First-principles data

When Cr_Cd in zinc-blende cadmium telluride in F4̄3m is calculated with r2SCAN+rVV10, the Cr–Te nearest-neighbour bond length for charge +1 is 2.68 Å, the displacement of Cr from the lattice site in charge state +1 is 0.04 Å, the Cr–Te nearest-neighbour bond length for charge 0 is 2.71 Å and the displacement of Cr from the lattice site in charge state 0 is 0.03 Å.